* TiCs2S4 (space group Cmcm, #63): r²SCAN+rVV10 formation energy from the elements -1.4 eV/atom
* EuHfO6P (space group Fmm2, #42): r2SCAN ρ_calc 7.05 g/cm3, energy above the convex hull of competing phases 192 meV atom⁻¹, atomization energy per atom 6.27 eV/atom
* PbLuGd (space group P6_3/mmc, #194): r2SCAN computed electronic band gap 0.0 eV
* PbHgBa (space group P6_3/mmc, #194): r²SCAN+rVV10 ρ_calc 8.75 g/cm3, energy above the convex hull of competing phases 19 meV atom⁻¹, atomization energy per atom 2.66 eV/atom, DOS at EF 0.09 per eV per atom
* Zr2Cu3Be14 (space group R-3m): r2SCAN formation energy from the elements -0.2 eV/atom
* ordered CuI0.5Cl0.5 (space group P-4m2, #115): r²SCAN+rVV10 bulk elastic modulus 52 GPa
* V2LiO4 spinel, element: Li: r²SCAN+U avg. E_bind of interstitial Li 2.40 eV/atom, average Li intercalation voltage 2.40 V, volume expansion upon Li insertion 2.3 %, energy above competing phases after full Li insertion 6 meV atom⁻¹, largest strain induced by full lithium uptake 2.0 %
* CsFeSbI7 (space group R3m): PBE ρ_calc 4.03 g/cm3, energy above the convex hull of competing phases 16 meV atom⁻¹, atomization energy per atom 2.30 eV/atom
* SrI2O6 (space group C2/c, #15): PBE computed electronic band gap 3.4 eV
* Be2CaN2 (space group I4/mcm, #140): r2SCAN modulus of rigidity 70 GPa, Young's modulus 176 GPa
* SnNi2La5 (space group I4/mcm, #140): PBEsol formation energy from the elements -0.4 eV/atom
* BiPt2Ba (space group P6_3/mmc, #194): r2SCAN mean atomic volume 27 Å³/atom